Relaxed structures from a DFT study of Be on Si's site at the 90° Shockley partial in Si (Fd-3m)

They can include metastable forms and reference structures, such as a clean host or a free molecule. Learned potentials proposed many of the starting structures, and made any amorphous part.

The defect in the dipole's cell (BeSi575), relaxed in r2SCAN:
576
Lattice="18.8602 -18.9094 0.0129 21.0645 18.9094 -0.0214 0 0 15.3992" pbc="T T T"
Si 21.814 -15.347 0.012
Si 21.73 -12.99 0.011
Si 17.273 -12.21 0.009
Si 23.916 -12.162 0.013
Si 10.545 -9.86 0.012
Si 17.257 -9.843 0.01
Si 23.898 -9.82 0.013
Si 19.486 -9.054 0.012
Si 19.529 -6.692 0.015
Si 26.135 -6.703 0.015
Si 28.348 -5.955 0.04
Si 8.258 -5.877 0.007
Si 15.076 -5.896 0.007
Si 21.761 -5.899 0.015
Si 15.18 -3.53 0.008
Si 21.88 -3.541 0.017
Si 3.669 -2.753 0.011
Si 17.458 -2.758 0.011
Si 24.121 -2.747 0.014
Si 17.759 -0.41 0.02
Si 1.056 0.397 0.007
Si 20.003 0.396 0.006
Si 20.267 2.747 0.015
Si 26.992 2.729 0.011
Si 7.332 2.791 0
Si 13.744 2.889 0.021
Si 22.515 3.546 0.018
Si 15.956 3.595 0.013
Si 16.017 5.929 0.014
Si 22.617 5.905 0.011
Si 29.342 5.857 0.031
Si 31.593 6.647 -0.006
Si 18.226 6.704 0.008
Si 24.859 6.687 0.015
Si 11.641 9.054 -0.005
Si 18.247 9.051 0.004
Si 24.89 9.053 0.005
Si 13.852 9.797 0.031
Si 20.453 9.848 -0.002
Si 27.124 9.838 0.012
Si 20.417 12.204 -0.011
Si 27.1 12.213 -0.003
Si 22.624 12.997 -0.011
Si 22.525 15.356 -0.02
Si 28.406 -3.615 0.072
Si 30.612 -2.902 0.15
Si 3.327 -0.396 0.069
Si 7.621 0.429 0.069
Si 29.288 3.467 0.064
Si 13.83 12.124 0.062
Si 13.355 0.607 0.269
Si 31.051 -0.644 0.684
Si 11.137 0.613 1.258
Si 33.282 -0.606 1.63
Si 11.725 -3.421 1.807
Si 37.621 0.391 1.839
Si 10.575 2.863 1.762
Si 16.293 -16.152 1.916
Si 18.499 -15.35 1.928
Si 18.408 -12.992 1.93
Si 25.017 -12.959 1.924
Si 13.885 -12.256 1.93
Si 20.618 -12.201 1.933
Si 13.89 -9.862 1.925
Si 20.594 -9.844 1.935
Si 27.186 -9.823 1.914
Si 16.132 -9.063 1.937
Si 29.406 -9.107 1.935
Si 9.428 -9.034 1.94
Si 22.804 -9.043 1.939
Si 29.406 -6.789 1.949
Si 16.173 -6.686 1.942
Si 22.839 -6.692 1.942
Si 9.435 -6.63 1.927
Si 18.424 -5.908 1.942
Si 25.055 -5.911 1.938
Si 11.69 -5.82 1.868
Si 25.149 -3.559 1.95
Si 4.827 -3.528 1.94
Si 18.536 -3.544 1.947
Si 33.738 -2.891 1.911
Si 20.792 -2.751 1.941
Si 14.067 -2.702 1.913
Si 21.054 -0.398 1.938
Si 23.318 0.4 1.911
Si 16.973 2.747 1.943
Si 4.063 2.763 1.927
Si 23.612 2.75 1.943
Si 32.708 3.381 1.915
Si 19.199 3.541 1.943
Si 6.217 3.608 1.903
Si 12.711 3.723 1.927
Si 32.708 5.8 1.911
Si 19.299 5.896 1.934
Si 25.977 5.888 1.94
Si 12.733 6.03 1.936
Si 14.952 6.721 1.941
Si 21.521 6.697 1.935
Si 8.337 6.764 1.866
Si 14.957 9.045 1.949
Si 28.26 9.047 1.94
Si 21.554 9.057 1.926
Si 17.152 9.839 1.928
Si 23.777 9.852 1.927
Si 17.114 12.184 1.918
Si 23.751 12.216 1.918
Si 19.301 12.991 1.911
Si 25.974 13.016 1.921
Si 19.194 15.344 1.893
Si 21.38 16.147 1.896
Si 21.021 18.5 1.879
Si 31.6 -6.033 2.02
Si 27.361 -2.787 1.981
Si 7.053 -2.702 1.952
Si 14.54 -0.374 2.016
Si 27.576 -0.424 1.96
Si 4.462 0.416 1.989
Si 16.764 0.394 1.97
Si 30.36 2.644 2.026
Si 25.893 3.516 1.953
Si 28.237 6.651 1.969
Si 31.582 -3.709 2.088
Si 6.778 -0.337 2.102
Si 29.77 0.336 2.351
Si 11.238 -0.342 3.469
Si 34.245 0.342 3.628
Si 9.462 3.68 3.696
Si 15.056 -13.01 3.848
Si 26.088 -9.073 3.846
Si 12.776 -9.028 3.843
Si 12.797 -6.627 3.824
Si 10.662 -2.647 3.755
Si 3.303 -0.403 3.848
Si 36.549 -0.417 3.751
Si 1.059 0.403 3.808
Si 33.973 2.706 3.807
Si 13.687 2.778 3.834
Si 36.196 3.533 3.818
Si 9.445 6.005 3.768
Si 31.602 6.64 3.847
Si 18.239 9.03 3.847
Si 20.444 9.838 3.849
Si 20.41 12.195 3.836
Si 27.142 12.266 3.844
Si 22.614 12.991 3.838
Si 22.509 15.348 3.824
Si 18.101 16.147 3.82
Si 19.627 -16.146 3.853
Si 21.816 -15.343 3.862
Si 21.724 -12.992 3.859
Si 17.28 -12.213 3.855
Si 23.918 -12.196 3.858
Si 10.546 -9.864 3.858
Si 23.887 -9.852 3.86
Si 17.261 -9.848 3.857
Si 19.488 -9.06 3.86
Si 19.528 -6.7 3.863
Si 26.096 -6.745 3.863
Si 28.31 -6.045 3.866
Si 15.062 -5.869 3.866
Si 21.752 -5.904 3.867
Si 8.321 -5.796 3.861
Si 28.332 -3.737 3.883
Si 34.813 -3.611 3.859
Si 15.141 -3.493 3.874
Si 21.861 -3.549 3.869
Si 8.308 -3.381 3.851
Si 3.644 -2.76 3.851
Si 24.086 -2.758 3.872
Si 17.439 -2.745 3.876
Si 17.738 -0.397 3.937
Si 24.297 -0.402 3.869
Si 13.44 0.421 3.91
Si 20.009 0.395 3.899
Si 26.508 0.376 3.854
Si 20.274 2.747 3.87
Si 26.979 2.707 3.9
Si 7.285 2.893 3.855
Si 15.908 3.538 3.864
Si 22.52 3.545 3.868
Si 29.349 5.831 3.913
Si 15.998 5.887 3.862
Si 22.625 5.909 3.859
Si 18.21 6.679 3.857
Si 24.868 6.698 3.86
Si 11.64 6.764 3.858
Si 11.639 9.082 3.866
Si 24.905 9.073 3.851
Si 13.859 9.799 3.878
Si 27.144 9.876 3.855
Si 13.847 12.121 3.906
Si 16.018 12.953 3.85
Si 30.468 -2.882 4.018
Si 29.314 3.43 3.977
Si 7.691 0.603 4.121
Si 29.9 -0.633 4.531
Si 9.898 0.605 5.123
Si 27.712 -0.612 5.582
Si 10.438 2.848 5.63
Si 11.716 -3.43 5.741
Si 33.42 -0.429 5.659
Si 37.687 0.4 5.671
Si 8.35 6.745 5.718
Si 19.217 15.343 5.744
Si 21.087 18.512 5.721
Si 16.288 -16.152 5.769
Si 18.495 -15.354 5.781
Si 18.406 -12.995 5.784
Si 25.014 -12.945 5.798
Si 13.936 -12.202 5.775
Si 20.615 -12.206 5.787
Si 20.587 -9.85 5.789
Si 13.916 -9.826 5.767
Si 27.192 -9.831 5.767
Si 22.796 -9.059 5.786
Si 29.399 -9.071 5.8
Si 9.428 -9.038 5.785
Si 16.153 -9.045 5.781
Si 16.189 -6.678 5.782
Si 22.824 -6.712 5.793
Si 29.401 -6.749 5.811
Si 9.435 -6.637 5.782
Si 31.608 -6.017 5.834
Si 18.436 -5.904 5.789
Si 25.035 -5.942 5.79
Si 11.685 -5.827 5.763
Si 25.103 -3.607 5.8
Si 4.807 -3.541 5.773
Si 18.55 -3.545 5.793
Si 27.311 -2.898 5.793
Si 33.704 -2.795 5.76
Si 7.019 -2.703 5.766
Si 14.03 -2.696 5.824
Si 20.802 -2.749 5.8
Si 21.087 -0.4 5.82
Si 4.287 0.407 5.809
Si 23.326 0.405 5.823
Si 16.961 2.741 5.795
Si 4.062 2.773 5.777
Si 23.606 2.757 5.8
Si 19.194 3.533 5.792
Si 25.876 3.535 5.805
Si 32.85 3.513 5.769
Si 6.223 3.629 5.799
Si 12.654 3.576 5.76
Si 12.7 5.921 5.769
Si 19.297 5.893 5.784
Si 25.971 5.902 5.79
Si 32.78 5.887 5.765
Si 14.918 6.674 5.784
Si 21.521 6.69 5.785
Si 28.225 6.68 5.806
Si 14.944 9.008 5.791
Si 21.552 9.051 5.775
Si 28.255 9.064 5.782
Si 17.146 9.806 5.77
Si 23.775 9.843 5.776
Si 17.125 12.149 5.756
Si 23.743 12.208 5.764
Si 19.306 12.986 5.76
Si 25.964 13.005 5.765
Si 21.4 16.15 5.751
Si 31.586 -3.694 5.883
Si 6.505 -0.371 5.877
Si 16.613 0.399 5.866
Si 30.629 2.686 5.875
Si 14.282 -0.337 5.957
Si 31.248 0.376 6.118
Si 9.803 -0.373 7.31
Si 34.522 0.377 7.548
Si 34.825 -3.646 7.646
Si 10.408 -2.679 7.596
Si 36.72 -0.411 7.627
Si 26.836 0.336 7.621
Si 9.457 3.673 7.59
Si 9.436 5.996 7.646
Si 19.622 -16.147 7.711
Si 21.813 -15.347 7.715
Si 15.067 -12.992 7.706
Si 21.729 -12.989 7.713
Si 17.288 -12.198 7.712
Si 23.916 -12.161 7.715
Si 10.55 -9.853 7.71
Si 17.265 -9.832 7.712
Si 23.899 -9.818 7.714
Si 12.788 -9.045 7.694
Si 19.492 -9.048 7.715
Si 26.107 -9.038 7.693
Si 12.821 -6.66 7.675
Si 19.533 -6.687 7.72
Si 26.137 -6.697 7.713
Si 8.257 -5.876 7.706
Si 15.08 -5.892 7.709
Si 21.763 -5.895 7.722
Si 28.349 -5.934 7.734
Si 28.405 -3.59 7.746
Si 8.181 -3.504 7.694
Si 15.184 -3.527 7.712
Si 21.881 -3.536 7.729
Si 3.668 -2.751 7.714
Si 17.464 -2.756 7.721
Si 24.12 -2.744 7.729
Si 17.773 -0.409 7.738
Si 24.508 -0.404 7.684
Si 1.048 0.397 7.722
Si 20.023 0.393 7.737
Si 20.271 2.745 7.722
Si 27.039 2.703 7.685
Si 34.008 2.71 7.694
Si 7.329 2.792 7.7
Si 13.742 2.888 7.721
Si 22.519 3.542 7.727
Si 29.338 3.455 7.735
Si 15.954 3.595 7.714
Si 36.215 3.552 7.689
Si 29.361 5.847 7.71
Si 16.016 5.929 7.713
Si 22.619 5.902 7.714
Si 11.641 6.736 7.688
Si 18.225 6.704 7.707
Si 24.861 6.684 7.716
Si 31.608 6.657 7.688
Si 11.641 9.059 7.698
Si 18.247 9.05 7.702
Si 24.89 9.052 7.705
Si 13.858 9.791 7.711
Si 20.453 9.85 7.699
Si 27.123 9.841 7.709
Si 13.845 12.115 7.727
Si 20.417 12.206 7.69
Si 27.098 12.216 7.695
Si 16.028 12.927 7.669
Si 22.623 13.001 7.691
Si 22.525 15.36 7.684
Si 18.11 16.134 7.663
Si 30.62 -2.871 7.844
Si 3.322 -0.394 7.776
Si 7.613 0.428 7.767
Si 13.352 0.606 7.969
Si 31.153 -0.609 8.266
Si 11.132 0.612 8.955
Si 33.337 -0.635 9.274
Si 11.723 -3.421 9.506
Si 10.574 2.863 9.461
Si 16.298 -16.148 9.633
Si 18.504 -15.346 9.638
Si 18.412 -12.988 9.636
Si 25.018 -12.957 9.626
Si 13.894 -12.245 9.629
Si 20.622 -12.195 9.637
Si 13.896 -9.853 9.626
Si 20.601 -9.837 9.637
Si 27.187 -9.819 9.615
Si 16.137 -9.056 9.639
Si 29.402 -9.093 9.636
Si 9.43 -9.032 9.637
Si 22.812 -9.034 9.641
Si 29.407 -6.772 9.647
Si 16.18 -6.68 9.645
Si 22.856 -6.681 9.644
Si 9.435 -6.628 9.626
Si 18.431 -5.902 9.647
Si 25.075 -5.893 9.641
Si 11.69 -5.819 9.568
Si 4.825 -3.529 9.643
Si 33.764 -2.92 9.578
Si 14.065 -2.701 9.614
Si 23.427 0.387 9.639
Si 37.651 0.396 9.607
Si 23.641 2.744 9.639
Si 4.063 2.764 9.63
Si 16.972 2.75 9.645
Si 32.722 3.406 9.606
Si 19.198 3.544 9.644
Si 25.926 3.496 9.633
Si 6.216 3.609 9.605
Si 12.709 3.724 9.625
Si 32.721 5.817 9.608
Si 19.298 5.899 9.635
Si 25.991 5.875 9.63
Si 12.732 6.03 9.634
Si 28.246 6.65 9.648
Si 14.949 6.725 9.637
Si 21.521 6.698 9.635
Si 8.337 6.767 9.567
Si 14.955 9.05 9.643
Si 28.263 9.046 9.63
Si 21.553 9.059 9.627
Si 17.151 9.838 9.625
Si 23.777 9.852 9.626
Si 17.115 12.18 9.615
Si 23.75 12.216 9.619
Si 19.302 12.987 9.615
Si 25.973 13.015 9.622
Si 19.198 15.339 9.6
Si 21.382 16.146 9.609
Si 21.039 18.502 9.623
Si 31.62 -6.073 9.681
Si 31.62 -3.772 9.737
Si 18.548 -3.538 9.656
Si 25.193 -3.538 9.651
Si 27.415 -2.756 9.682
Si 7.051 -2.702 9.653
Si 20.808 -2.745 9.656
Si 14.537 -0.374 9.716
Si 21.123 -0.398 9.659
Si 27.768 -0.409 9.652
Si 4.459 0.417 9.695
Si 16.758 0.397 9.674
Si 30.396 2.661 9.698
Si 6.776 -0.337 9.804
Si 29.993 0.344 10.019
Si 11.234 -0.342 11.165
Si 34.116 0.304 11.337
Si 9.462 3.68 11.396
Si 12.776 -9.026 11.543
Si 26.104 -9.046 11.547
Si 12.797 -6.626 11.524
Si 34.804 -3.632 11.546
Si 10.66 -2.647 11.454
Si 36.484 -0.435 11.479
Si 1.074 0.406 11.536
Si 33.932 2.683 11.513
Si 13.685 2.779 11.532
Si 36.168 3.517 11.524
Si 9.445 6.003 11.467
Si 31.601 6.648 11.54
Si 24.875 6.691 11.549
Si 18.235 9.034 11.549
Si 24.908 9.067 11.546
Si 20.407 12.194 11.541
Si 27.143 12.261 11.542
Si 16.013 12.937 11.549
Si 22.613 12.988 11.541
Si 22.508 15.344 11.531
Si 18.088 16.139 11.525
Si 19.633 -16.142 11.561
Si 21.821 -15.337 11.566
Si 15.043 -13.021 11.551
Si 21.731 -12.984 11.562
Si 17.272 -12.218 11.558
Si 23.925 -12.183 11.56
Si 10.547 -9.859 11.558
Si 17.261 -9.85 11.559
Si 23.903 -9.835 11.561
Si 19.491 -9.057 11.562
Si 19.54 -6.695 11.565
Si 26.134 -6.71 11.563
Si 28.345 -5.972 11.57
Si 15.061 -5.868 11.566
Si 21.771 -5.893 11.569
Si 8.321 -5.797 11.56
Si 28.448 -3.645 11.577
Si 15.14 -3.492 11.574
Si 21.9 -3.537 11.575
Si 8.308 -3.383 11.551
Si 30.626 -2.858 11.647
Si 3.644 -2.763 11.558
Si 17.438 -2.743 11.576
Si 24.142 -2.74 11.579
Si 3.312 -0.404 11.564
Si 17.743 -0.395 11.631
Si 24.475 -0.398 11.606
Si 13.434 0.423 11.607
Si 20.02 0.396 11.588
Si 26.771 0.373 11.613
Si 20.281 2.748 11.565
Si 27.015 2.728 11.594
Si 7.287 2.892 11.555
Si 15.904 3.546 11.563
Si 22.531 3.543 11.558
Si 29.317 3.466 11.638
Si 15.993 5.896 11.563
Si 22.63 5.907 11.554
Si 29.351 5.853 11.599
Si 18.207 6.684 11.557
Si 11.639 6.764 11.556
Si 11.636 9.083 11.563
Si 13.858 9.794 11.576
Si 20.442 9.837 11.55
Si 27.147 9.87 11.55
Si 13.84 12.112 11.601
Be 30.73 -0.69 11.829
Si 7.694 0.603 11.82
Si 9.9 0.605 12.823
Si 33.094 -0.551 13.289
Si 10.439 2.848 13.329
Si 11.714 -3.431 13.44
Si 37.644 0.39 13.373
Si 8.35 6.742 13.417
Si 19.2 15.339 13.449
Si 21.063 18.507 13.427
Si 16.274 -16.157 13.467
Si 18.487 -15.356 13.481
Si 18.404 -12.995 13.484
Si 25.016 -12.945 13.497
Si 13.904 -12.232 13.475
Si 20.617 -12.2 13.487
Si 13.9 -9.846 13.466
Si 20.598 -9.84 13.488
Si 27.191 -9.835 13.465
Si 16.141 -9.058 13.48
Si 29.395 -9.077 13.497
Si 9.427 -9.039 13.485
Si 22.811 -9.038 13.485
Si 29.394 -6.757 13.508
Si 16.184 -6.686 13.479
Si 22.858 -6.683 13.492
Si 9.434 -6.639 13.482
Si 18.433 -5.908 13.486
Si 25.08 -5.893 13.489
Si 11.684 -5.828 13.462
Si 4.811 -3.546 13.473
Si 18.551 -3.548 13.487
Si 25.205 -3.539 13.5
Si 27.454 -2.796 13.509
Si 33.675 -2.849 13.455
Si 7.022 -2.705 13.467
Si 14.026 -2.696 13.522
Si 20.806 -2.749 13.49
Si 27.971 -0.483 13.502
Si 21.099 -0.4 13.499
Si 4.303 0.409 13.513
Si 23.347 0.406 13.488
Si 16.96 2.744 13.49
Si 4.068 2.773 13.477
Si 23.611 2.759 13.493
Si 19.194 3.536 13.485
Si 25.879 3.541 13.494
Si 32.773 3.454 13.469
Si 6.226 3.629 13.499
Si 12.655 3.577 13.458
Si 32.736 5.848 13.463
Si 12.7 5.921 13.466
Si 19.296 5.895 13.481
Si 25.97 5.906 13.487
Si 14.915 6.681 13.488
Si 21.523 6.689 13.479
Si 28.224 6.679 13.504
Si 14.937 9.018 13.499
Si 21.553 9.05 13.473
Si 28.254 9.062 13.484
Si 17.141 9.808 13.475
Si 23.777 9.839 13.472
Si 17.115 12.15 13.464
Si 23.746 12.203 13.463
Si 19.298 12.983 13.463
Si 25.967 12.999 13.465
Si 21.387 16.147 13.454
Si 31.604 -6.057 13.55
Si 31.565 -3.751 13.57
Si 6.516 -0.372 13.58
Si 16.603 0.402 13.554
Si 30.501 2.667 13.578
Si 14.276 -0.336 13.651
Si 30.547 0.298 13.912
Si 9.809 -0.373 15.011
Si 34.304 0.337 15.163
Si 10.409 -2.679 15.296
Si 36.584 -0.425 15.277
Si 9.459 3.672 15.29
Si 9.437 5.994 15.344
Si 19.623 -16.149 15.405
Si 15.046 -13.01 15.402
Si 12.782 -9.051 15.393
Si 26.106 -9.042 15.391
Si 12.817 -6.665 15.373
Si 34.79 -3.643 15.37
Si 8.183 -3.505 15.394
Si 24.437 -0.402 15.387
Si 26.735 0.373 15.351
Si 33.96 2.689 15.378
Si 36.183 3.53 15.381
Si 11.642 6.732 15.387
Si 16.012 12.93 15.38
Si 18.08 16.135 15.361
